First-principles data

Compound & Space group & System & Method & Result & experimental value \\
\hline
CoKO$_{2}$ & #122 & transition: Néel & r2SCAN+U fit to orders, Monte Carlo & antiferromagnetic ordering temperature T_N by total-energy mapping 677 K & - \\
AuK$_{2}$P & #63 & - & r²SCAN & net spin moment 0.00 μB per atom & - \\
Si$_{3}$N$_{4}$ & #10 & - & r²SCAN & mass per unit volume 2.98 g/cm³; formation energy with respect to competing phases 56 meV/atom; cohesive energy of the solid 5.96 eV per atom & Si3N4 (hexagonal): density = 3.2 g/cm³ (293 K); Si3N4 (α, P31c): cohesive energy = 5.9124 eV per atom \\
Lu2Zr3O9 & C2 & - & r²SCAN & volume per atom 12.3 Å3/atom & - \\